Simulation summary

DFT (PBEsol) gives tetragonal USiS (P4/nmm) (+1.6% biaxial strain in the (001) plane) a strain component in the direction normal to (001) of -0.677 %.